C2H4 adsorbed on CH3-terminated Si(111), with one CH3 on each top Si atom, coverage 0.87 per nm², intact
functional: ωB97M-V//r²SCAN+rVV10
remark: not checked against measurements; at best metastable, as a reacted form is lower in r2SCAN+rVV10
E_ads (negative for stable adsorption): -0.17 eV

MoF3* on Mo(321)
functional: r²SCAN+rVV10//rev-vdW-DF2
remark: the same calculation in rev-vdW-DF2 missed its lab check; some starts fell apart, so it may be short-lived
adsorption energy (negative values indicate binding): -5.27 eV
E_form (ref. Mo(s), HF(g), H2(g)): -4.13 eV

SiH3(NiPr2) adsorbed on α-cristobalite SiO2(101) with 4.9 single silanols per nm², coverage 0.61 per nm², intact
functional: RPBE-D3//r²SCAN+rVV10
remark: the same calculation in r2SCAN+rVV10 missed its lab check
E_ads (negative for stable adsorption): -0.72 eV

CH3N(CH3)CH2CHNCH3 adsorbed on the Ni/Si termination of NiSi(111)
functional: rev-vdW-DF2
remark: this method missed its lab check
adsorption energy (negative values indicate binding): -2.77 eV
E_form (ref. CH4(g), NH3(g), H2(g)): 3.23 eV

atomic Cl adsorbed on bare cubic TaN(100), distorted, coverage 0.65 per nm²
functional: rev-vdW-DF2
remark: the same calculation in r2SCAN+rVV10 missed its lab check; the thin slab distorts; the surface is metastable, as it has a lower form
E_ads (negative for stable adsorption): -4.36 eV
adsorption energy relative to ½ Cl2: -2.94 eV

SiMe3(NMe2) adsorbed on amorphous Al2O3 with 7.2 OH per nm², coverage 0.90 per nm², intact
functional: HSE06-D3//r²SCAN+rVV10
remark: not checked against measurements; one small patch, and a learned potential made the glass; the surface is metastable, as it has a lower form
E_ads (negative for stable adsorption): -1.15 eV

SF6/Pt(111), clean surface, coverage 0.94 per nm², intact
functional: rev-vdW-DF2
remark: the same calculation in r2SCAN+rVV10 missed its lab check
E_ads (negative for stable adsorption): -0.21 eV

fluorinated m-ZrO2(-111) (18.0 F/nm²) with adsorbed CHF3, coverage 0.75 per nm², intact
functional: RPBE-D3//r²SCAN+rVV10
remark: not checked against measurements; the surface is metastable, as it has a lower form
E_ads (negative for stable adsorption): -0.06 eV

AlEt3 adsorbed on 4H-SiC(0001), with one OH on each top Si atom, coverage 1.02 per nm², intact
functional: RPBE-D3//r²SCAN+rVV10
remark: not checked against measurements; an idealized termination; counts from the monomer, though the vapour can be largely dimers
E_ads (negative for stable adsorption): -0.69 eV

Ru(C2H5)Cp(CO)2 adsorbed on Ru(0001) precovered with 7.5 O per nm², 1.59 nm² cell
functional: RPBE//rev-vdW-DF2
remark: the same calculation in rev-vdW-DF2 missed its lab check on clean surfaces; an adsorbed state may be short-lived
adsorption energy (negative values indicate binding): 0.87 eV
E_ads − E_ads(clean surface), positive if weaker: 1.21 eV

CH3 surface species on C54-TiSi2(131) with Si and Ti in the outermost layer (axis lengths a < b < c)
functional: rev-vdW-DF2
remark: this method missed its lab check
adsorption energy (negative values indicate binding): -2.33 eV
energy of formation from CH4(g) and H2(g): 0.13 eV

Al(N(CH3)2)2Cl/γ-TiAl(110) (Al-terminated)
functional: RPBE//rev-vdW-DF2
remark: the same calculation in rev-vdW-DF2 missed its lab check
adsorption energy (negative values indicate binding): -1.40 eV
E_form (ref. Al(s), CH4(g), NH3(g), HCl(g), H2(g)): 1.79 eV

TiCl4/Au(111), clean surface, coverage 0.86 per nm², intact
functional: vdW-DF2
remark: the same calculation in r2SCAN+rVV10 missed its lab check; the real surface's reconstruction is left out
E_ads (negative for stable adsorption): -0.45 eV

Ta(NMe2)5 adsorbed on amorphous HfO2 with 6.7 OH per nm², coverage 0.84 per nm², intact
functional: HSE06-D3//r²SCAN+rVV10
remark: not checked against measurements; one small patch, and a learned potential made the glass; a bond of the surface opens
E_ads (negative for stable adsorption): -1.76 eV

C2H4 on the Co/Si-terminated CoSi(100) surface at an initial Si adatom coverage of 15.4 nm⁻², 1.17 nm² cell
functional: RPBE//rev-vdW-DF2
remark: the same calculation in rev-vdW-DF2 missed its lab check on clean surfaces; the surface itself rearranges
adsorption energy (negative values indicate binding): -1.19 eV
E_ads − E_ads(clean surface), positive if weaker: -0.50 eV

[Al(NMe2)3]2 adsorbed on bare Cu(111), coverage 0.67 per nm², intact
functional: vdW-DF2
remark: the same calculation in r2SCAN+rVV10 missed its lab check
E_ads (negative for stable adsorption): -0.80 eV

H2O on GaN(0001) terminated by a 3:1 mix of NH2 and NH3 on the top Ga atoms, coverage 0.95 per nm², intact
functional: RPA@PBEsol//r²SCAN+rVV10
remark: not checked against measurements; the slab has an unscreened polarization field
E_ads (negative for stable adsorption): -0.23 eV

Si2Cl6 adsorbed on hydroxylated anatase TiO2(001), with 4.7 terminal OH per nm², coverage 0.78 per nm², intact
functional: RPBE-D3//r²SCAN+rVV10
remark: not checked against measurements; the real surface's reconstruction is left out
E_ads (negative for stable adsorption): -0.40 eV

HfCp(NMe2)3 adsorbed on fluorinated wurtzite ZnO(10-10), with 11.9 F per nm², coverage 0.50 per nm², intact
functional: RPBE-D3//r²SCAN+rVV10
remark: not checked against measurements; the surface is metastable, as it has a lower form; a bond of the surface opens
E_ads (negative for stable adsorption): -2.12 eV

IrCl(CO)3 adsorbed on Al/Ir-terminated IrAl(110)
functional: RPBE//rev-vdW-DF2
remark: the same calculation in rev-vdW-DF2 missed its lab check; some starts fell apart, so it may be short-lived
adsorption energy (negative values indicate binding): -1.36 eV
E_form (ref. Ir(s), CH4(g), H2O(g), HCl(g), H2(g)): 4.76 eV

HCl adsorbed on the Si/Ti termination of Ti5Si3(0001)
functional: RPBE//rev-vdW-DF2
remark: the same calculation in rev-vdW-DF2 missed its lab check; the program warned about an electronic state
adsorption energy (negative values indicate binding): -0.08 eV

pyridine adsorbed on β-Si3N4(0001) with 6.0 NH2 and 6.0 NH per nm², coverage 0.67 per nm², intact
functional: rev-vdW-DF2//r²SCAN+rVV10
remark: not checked against measurements
E_ads (negative for stable adsorption): -0.35 eV

MoOCl adsorbed on Si-terminated tetragonal MoSi2(112)
functional: optB88-vdW//rev-vdW-DF2
remark: the same calculation in rev-vdW-DF2 missed its lab check
adsorption energy (negative values indicate binding): -5.59 eV
energy of formation from Mo(s), HCl(g), H2O(g) and H2(g): -2.42 eV

adsorbed SiH4 on Rh(111) with preadsorbed Cl at 4.0 atoms/nm², 1.01 nm² cell
functional: optB88-vdW//rev-vdW-DF2
remark: the same calculation in rev-vdW-DF2 missed its lab check on clean surfaces; an adsorbed state may be short-lived; it may split as it lands
adsorption energy (negative values indicate binding): -0.53 eV

adsorbed IrF6 on Ir(111) with preadsorbed Zn at 15.5 atoms/nm², 1.03 nm² cell
functional: rev-vdW-DF2
remark: this method missed its lab check on clean surfaces
adsorption energy (negative values indicate binding): -3.61 eV

WCl6 adsorbed on TiN(111), with a full layer of NH in the places of the next N, coverage 1.08 per nm², intact
functional: r²SCAN+rVV10
remark: not checked against measurements; an idealized termination
E_ads (negative for stable adsorption): -2.17 eV